{"compound": "Ni₆Mo₂P₃", "space_group": "Pmmn", "system": "r2SCAN structure, axes a < c < b", "method": "PBEsol", "mean Fermi velocity vF [×10⁵ m/s]": 1.76}
{"compound": "RbAgF3", "space_group": "I4/mcm", "system": "r2SCAN structure", "method": "PBEsol", "mean Fermi velocity vF [×10⁵ m/s]": 4.61}